First-principles data

AlSb (F-43m) with S replacing 3.12% of the Sb atoms (5.4×10²⁰ cm⁻³), neutral dopant in a periodic supercell, lattice parameters fixed at undoped r2SCAN+rVV10 values, -43m site symmetry by DFT-r2SCAN (remark: not checked against measurements) → avg. NN bond length at the S atom 2.515 angstrom, S off-centering distance 0.00 angstrom, mean radius R1 of the replaced atom's first coordination shell in the dopant-free host 2.667 angstrom